Simulation summary

When a neutral Na vacancy in K2NaInBr4 (P2/m) (32-atom cell) is calculated with DFT (r2SCAN), the mean outward shift of the defect site's first shell of neighbours is 0.233 Å and the largest shift of a host atom is 0.317 Å.

When a neutral missing selenium atom (v_{Se}) (site 3 of 4) in HgZnSe2 (P1) (32 atoms per supercell) is calculated with DFT (r2SCAN), the mean outward shift of the defect site's first shell of neighbours is -0.159 Å and the largest shift of a host atom is 0.865 Å.

When a neutral Pd-on-Al antisite in Hf2PdAl3 (P63/mmc) (36-atom cell) is calculated with DFT (r2SCAN), the mean outward shift of the defect site's first shell of neighbours is -0.004 Å and the largest shift of a host atom is 0.098 Å.

We ran DFT (r2SCAN) on neutral phosphorus on the arsenic site (P_{As}) in Nb4AsP3 (Pc) (32 atoms per supercell) and found that its mean outward shift of the defect site's first shell of neighbours is -0.041 Å and its largest shift of a host atom is 0.043 Å.

We ran DFT (r2SCAN) on a neutral O vacancy (next to 2 Mo and 1 Nb) in NbMoO4 (I-4m2) (30-atom cell) and found that its mean outward shift of the defect site's first shell of neighbours is -0.010 Å and its largest shift of a host atom is 0.173 Å.

When a neutral missing iron atom (Va_{Fe}) (site 1 of 2) in YV4Fe8 (I4/mmm) (26 atoms per supercell) is calculated with DFT-PBEsol (remark: doubtful), the mean outward shift of the defect site's first shell of neighbours is -0.061 Å and the largest shift of a host atom is 0.075 Å.

When a neutral missing indium atom (v_{In}) (11-fold site) in ZrIrIn5 (P4/mmm) (28 atoms per supercell) is calculated with DFT (r2SCAN), the mean outward shift of the defect site's first shell of neighbours is -0.085 Å and the largest shift of a host atom is 0.542 Å.

When a neutral missing palladium atom (v_{Pd}) in Ti2PdN (R-3m) (28 atoms per supercell) is calculated with DFT (r2SCAN), the mean outward shift of the defect site's first shell of neighbours is -0.006 Å and the largest shift of a host atom is 0.036 Å.

When neutral indium on the gallium site (In_{Ga}) in CuInGa4O8 (F-43m) (28 atoms per supercell) is calculated with DFT (r2SCAN), the mean outward shift of the defect site's first shell of neighbours is 0.136 Å and the largest shift of a host atom is 0.181 Å.

We ran DFT (r2SCAN) on neutral tantalum on the rhodium site (Ta_{Rh}) in Ta3V3Rh2 (R32) (32 atoms per supercell) and found that its mean outward shift of the defect site's first shell of neighbours is 0.014 Å and its largest shift of a host atom is 0.053 Å.

We ran r²SCAN+D3(BJ) on neutral iodine on the tellurium site (I_{Te}) (site 3 of 7) in As5Te7I (P1) (26 atoms per supercell) and found that its mean outward shift of the defect site's first shell of neighbours is 0.217 Å and its largest shift of a host atom is 0.728 Å.

When a neutral missing nitrogen atom (v_{N}) (site 4 of 4) in Hf2ZrNbN4 (Pmm2) (32 atoms per supercell) is calculated with DFT (r2SCAN), the mean outward shift of the defect site's first shell of neighbours is 0.005 Å and the largest shift of a host atom is 0.030 Å.